1. MnCoAs4 (P2/m), +1% biaxial strain in the (001) plane: SevenNet-0 (machine-learned potential) E(ε) − E(0) 1.452 meV atom⁻¹, mean in-plane stress σ<sub>∥</sub> (positive = tensile) 1.465 GPa
2. ordered Zr<sub>0.5</sub>Ti<sub>0.5</sub>Se<sub>2</sub>, freestanding sheet, biaxial in-plane strain ε = -1%: PET-MAD-S 1.6 (machine-learned potential) E(ε) − E(0) 2.153 meV atom⁻¹, mean normal membrane stress (tension positive) -0.888 N/m
3. monoclinic InGa<sub>5</sub>Se<sub>4</sub>S<sub>2</sub> (Cm, monoclinic), +3.6% (100) biaxial strain: MACE-MPA-0+D3(BJ) (machine-learned potential) E(ε) − E(0) 8.739 meV atom⁻¹, mean in-plane stress σ<sub>∥</sub> (positive = tensile) 1.323 GPa
4. monoclinic Ga<sub>3</sub>AlN<sub>2</sub>P<sub>2</sub> (Cm, monoclinic), +1.5% shear deformation between [010] and [100]: PET-MAD-S 1.6 (machine-learned potential) E(ε) − E(0) 0.482 meV atom⁻¹, shearing stress 0.704 GPa